Calculations on AuZn2 (Fm-3m) with HSEsol yield a DOS near EF (about ±0.4 eV) of 0.315 states/eV per atom. With DFT (LDA), we obtain for HfRu2Cu (P4/mmm) a DOS near EF (about ±0.4 eV) of 1.072 states/eV per atom. Calculations on Lu3InC (Pm-3m, No. 221) with mBEEF (remark: doubtful: the average over energy may be far from the value at the Fermi level itself, and can even change the other way) yield a DOS near EF (about ±0.4 eV) of 0.195 states/eV per atom. With DFT-r2SCAN, we obtain for LaAuSbBi (Pmm2) a DOS near EF (about ±0.4 eV) of 0.327 states/eV per atom. With DFT-PBEsol, we obtain for Ba2ScBiN6 (P4/mmm, No. 123) ((2,2) superlattice) a DOS near EF (about ±0.4 eV) of 0.997 states/eV per atom. Calculations on 1T-manganese diselenide (P-3m1, No. 164) with DFT (LDA) yield a DOS near EF (about ±0.4 eV) of 0.623 states/eV per atom, a spin polarization around the Fermi energy of -26.47 % and a maximum local spin moment of 2.323 Bohr magnetons. Experiment gives MnSe2 (cubic, Pa-3) an ordered moment of 5 μB (for Mn, 4.2 K). Calculations on Ti2Cd (I4/mmm, No. 139) with r2SCAN+rVV10 yield a DOS near EF (about ±0.4 eV) of 0.683 states/eV per atom. Calculations on HfTiSeTe3 (Pm, No. 6) with r2SCAN+D3(BJ) yield a DOS near EF (about ±0.4 eV) of 0.356 states/eV per atom. Calculations on VFeNi2 (P4/mmm, No. 123) with rMS-RPBEl (remark: doubtful) yield a DOS near EF (about ±0.4 eV) of 0.684 states/eV per atom, a spin polarization around the Fermi energy of -80.34 % and a maximum local spin moment of 1.986 Bohr magnetons. Calculations on Zr2Nb2AlGa (P4mm, No. 99) ((1,1) superlattice) with DFT (LDA) yield a DOS near EF (about ±0.4 eV) of 0.873 states/eV per atom. With DFT-PBEsol, we obtain for LaCuZn2Ge (Imm2, No. 44) a DOS near EF (about ±0.4 eV) of 0.382 states/eV per atom. With DFT-PBEsol, we obtain for IrFe2Co2Ni (P2, No. 3) ((1,1) superlattice) a DOS near EF (about ±0.4 eV) of 1.347 states/eV per atom, a spin polarization around the Fermi energy of -3.54 % and a maximum local spin moment of 2.425 Bohr magnetons.